First-principles data

CsHgTl3 (space group I4mm) was studied in DFT (r2SCAN), where its shear elastic modulus equals 7 GPa and its modulus of elasticity in tension equals 19 GPa.

Ba2SrTi2O7 (space group I4mm) was studied in r2SCAN+rVV10, where its heat of formation equals -3.4 eV/atom.

Within DFT (r2SCAN), Ca5Ni17Ge8 (space group Amm2) is found to have a heat of formation of -0.4 eV/atom.

Pb3O4 (space group P4_2/mbc) (ion: O, by: vacancy, directions: 1) was studied in r2SCAN (on a learned potential's structures, which DFT didn't relax again where its forces were small, with any size correction from that potential's own relaxations), where its V_O hopping barrier E_mig for the easiest percolating pathway equals 0.49 eV.